First-principles data

I loss from TaI₂* to give TaI* and I* on the Al-terminated (110) facet of Al₃Ta already carrying 17.2 Al adatoms per nm², 1.4 nm² cell; harmonic transition-state theory on RPBE//rev-vdW-DF2 (remark: the surface itself rearranges; an adsorbed state may be short-lived); log₁₀ of the forward rate constant k_f (s⁻¹) at 200 °C 10.3; log₁₀ of the forward rate constant k_f (s⁻¹) at 300 °C 10.9; log₁₀ of the forward rate constant k_f (s⁻¹) at 400 °C 11.3
distorted, bare (100) slab of cubic TaN, Hf atom (bonded to 4 I, and to N of the surface) of intact adsorbed HfI4, coverage 0.65 per nm²; PBEsol ΔSCF on r2SCAN+rVV10 geometries (remark: not checked against measurements; the thin slab distorts; the surface is metastable, as it has a lower form; the slab is probably too thin, so it may be 0.4 eV off; less sure for a transition metal in a compound); Hf 4f7/2 BE shift from Hf with 4 bonded I neighbors in HfI₄ vapor (WF of the adsorbate-free surface added) -4.21 eV